Computed values

Formula; Symmetry; Functional; Degree of current spin polarization (negative when minority-spin dominated) [%]; Lowest Drude plasma frequency in any crystal direction [eV]; Maximum plasma frequency over all directions [eV]; ρλ product [10⁻¹⁶ Ω m²]; Resistivity–mean free path product along the most favorable axis [10⁻¹⁶ Ω m²]; Highest ρλ among the transport axes [10⁻¹⁶ Ω m²]
InSn4Bi; C2/m; r²SCAN; 0.00; 7.24; 8.99; 9.0; 7.9; 12.0